Simulation summary

compound; space group; case; functional; lattice thermal conductivity within one 100 nm grain (a) [W/(m K)]; lattice thermal conductivity within one 100 nm grain (b) [W/(m K)]; lattice thermal conductivity within one 100 nm grain (c) [W/(m K)]
Sr10MgRu4O20; I4/m; at 600 kelvin; r2SCAN meta-GGA; 2.1; 2.1; 1.6
monoclinic Y4Al2O9; -; at 300 kelvin; r2SCAN meta-GGA; 2.7; 2.2; 1.9